Simulation summary

trigonal Y3Sc2AlN6 (space group P3m1) (-3% biaxial strain in (0001), no Poisson relaxation) was studied in PBE, where its mean in-plane stress, positive in tension equals -15.07 GPa.

trigonal Hg3Mg3SeTe5 (space group P3m1) was studied in r2SCAN, where its mean electron mass equals 0.07 electron masses.

Within PBE+U, cubic Gd6Pt13Ga4 (space group Im-3m) is found to have an energy of formation of -1.04 eV per atom.

Within PBE, hcp Tm (space group P63/mmc) (-1.5% biaxial strain in the (0001) plane) (remark: doubtful: the result may have an error that comes from the set-up or the analysis) is found to have a density of states within about 0.2 eV of the Fermi level of 10.48 states/eV per atom, a mean Fermi velocity of 0.364 10⁵ m/s and a spin polarisation near the Fermi level of -92.78 %.

orthorhombic Mn2MgB2 (space group Cmmm) was studied in PBE, where its density of states within about 0.2 eV of the Fermi level equals 0.619 states/eV per atom.

Within PBEsol, Al2NP (space group P3m1) (-1.2% biaxial strain in the (0001) plane) (remark: doubtful: the k-mesh, or the interpolation on it, may be too coarse; without LO-TO splitting) is found to have a top optical phonon of 644 cm⁻¹.

MnS (space group P63/mmc) was studied in PBEsol, where its net moment equals 0.00 μB per atom.

Within GFN1-xTB (tight binding), hexagonal SnGe2 (space group P-6m2) ((0001) in-plane biaxial strain of +2%) is found to have an energy relative to the unstrained cell of 7.508 meV/atom and a mean in-plane stress, positive in tension of 2.263 GPa.

Within PBE, MgZnSiSe4 (space group C2/m) is found to have a volume of 24.4 Å³ per atom.

Within HSE06@PBE, a 2D form of MoSSe is found to have an electron affinity of 3.73 eV.

Within r2SCAN, tetragonal Pb2TiNbO6 (space group P4/mmm) is found to have an energy of formation of -2.37 eV per atom.

InGa3S4 (space group P3m1) (+1% biaxial strain in the (0001) plane) was studied in vdW-DF-cx, where its hole mass (harmonic mean over directions) equals 0.385 m_e.

Within MACE-MPA-0 (machine-learned potential), ZnCdSe2 (space group P3m1) is found to have a volume of 26.9 Å³ per atom.

Within LDA, tetragonal AgCuAl2 (space group P4mm) is found to have a density of states within about 0.2 eV of the Fermi level of 0.371 states/eV per atom.

Within GFN1-xTB (tight binding), CoNi4Si10 (space group R-3m) is found to have a volume of 14.6 Å³ per atom.

Within SevenNet-l3i5 (machine-learned potential), tetragonal Sr3ZnFe2O6 (space group P4/mmm) is found to have a volume of 14.3 Å³ per atom.

Within PBE, orthorhombic WTiO4 (space group Cmmm) is found to have a volume of 11.1 Å³ per atom.

monoclinic Ga2AlPAs2 (space group C2) (+2.25% biaxial strain in (001), no Poisson relaxation) was studied in MACE-MPA-0 (machine-learned potential), where its energy relative to the unstrained cell equals 11.60 meV/atom and its mean in-plane stress, positive in tension equals 3.433 GPa.

Within PBEsol, tetragonal Sn2Zn2Se3Te (space group P4/mmm) is found to have a volume of 23.5 Å³ per atom.

Within PBEsol, TiGaAl (space group I41md) (+1% uniaxial strain along [001]) is found to have a density of states within about 0.4 eV of the Fermi level of 0.433 states/eV per atom, an energy relative to the unstrained cell of 0.815 meV/atom and a uniaxial stress, positive in tension of 1.932 GPa.

tetragonal TaVS5 (space group I4mm) was studied in PBE, where its energy of formation equals -0.42 eV per atom.

Within LAK, brookite (titanium(IV) oxide) ((001) in-plane biaxial strain of +0.5%) is found to have a hole mass (harmonic mean over directions) of 1.512 m_e. In experiments on unstrained TiO2 (anatase, I41/amd), the hole mass is 0.8 m_e.

tetragonal Cu3PTe4 (space group I-42m) was studied in r2SCAN, where its lattice constant a equals 5.927 Å, its lattice constant c equals 11.65 Å, its density equals 5.939 g/cm³ and its mean distance to the nearest neighbour equals 2.541 Å.

Within PBEsol, monoclinic Zn3Al2Ge3N8 (space group Pm) ([100] axis strained uniaxially by -1.6%) is found to have a lattice constant a of 5.481 Å, a lattice constant b of 3.192 Å, a lattice constant c of 10.44 Å, a density of 5.271 g/cm³, a mean distance to the nearest neighbour of 1.852 Å and a shortest distance from Ge to its first shell of neighbours of 1.765 Å.

Within SevenNet-0 (machine-learned potential), YScFe4 (space group F-43m) is found to have a volume of 15.2 Å³ per atom.

Within HSE06@PBE, tetragonal K2TaNbO6 (space group P4/mmm) ((110) in-plane biaxial strain of -0.5%) is found to have a calculated band gap of 3.50 eV. Experiment gives unstrained KTa0.5Nb0.5O3 (alloy) a band gap of 3.6 eV.

Within r2SCAN, cubic BaNbO3 (space group Pm-3m) (at 20 GPa) (remark: without LO-TO splitting) is found to have a top optical phonon of 656 cm⁻¹.

SrAuBi (space group P63/mmc) (+1% biaxial strain in the (10-10) plane) was studied in SevenNet-l3i5 (machine-learned potential) (remark: without LO-TO splitting), where its top optical phonon equals 90 cm⁻¹.

monoclinic In4Al2N3Sb3 (space group Cm) was studied in SCAN, where its density of states within about 0.4 eV of the Fermi level equals 0.193 states/eV per atom.

Within SevenNet-0+D3(BJ) (machine-learned potential), orthorhombic BaSrZr2O6 (space group Amm2) is found to have a lowest optical phonon at the zone centre (negative if imaginary) of -29.44 cm⁻¹.

orthorhombic ScIn2Fe3O9 (space group Cmc2_1) was studied in PBE+U, where its lattice constant a equals 10.16 Å, its lattice constant b equals 5.864 Å and its lattice constant c equals 12.06 Å.

Within LDA, cubic sodium monogermanide (space group Fd-3m) is found to have an energy of formation of 0.04 eV per atom.